First-principles data

ordered MgSe0.4Te0.6 (100) in C2/m, No. 12, 9.2 Å thick
functional: DFT (r2SCAN)
E_vac − E_CBM: 3.32 eV

SnSiGe2 in R3m, B substituting for Si, 1 in 7
functional: optB86b-vdW
average DOS within approximately ±0.4 eV of the Fermi level: 0.125 states/eV per atom

Ti2CN in R-3m
functional: DFT (r2SCAN)
average volume per atom: 9.8 Å^3/atom

TiVS2 in Pmc21, (010) surface, 17.4 Å film
functional: DFT (LDA)
average DOS within approximately ±0.2 eV of the Fermi level: 0.665 states/eV per atom